LAK ΔSCF on r²SCAN geometries gives a Zn atom (neighbours O at 2.08, 2.13, 2.15 and 2.15 Å; H at 1.58 Å; nearest metal Zn at 2.73 Å; 1.58 Å from the defect) at an O vacancy holding one H (charge -1; as H on metal; the missing O was bonded to 1 In and 3 Zn; nearest metals In at 1.4 Å, Zn at 2.2 Å, Zn at 2.4 Å, Zn at 3.0 Å and In at 3.2 Å) in am-InGaZnO$_4$ (remark: not checked against measurements; a learned potential made the glass; metals trap two of the electrons, and in HSE06 such forms are almost never as stable as charge +1; includes a lasting rearrangement of the glass; without the cell's charged background, about 0.2 eV higher per unit of positive charge) a core-level Zn 2p binding-energy shift (relative to its element's mean in the defect-free film) of 0.15 eV.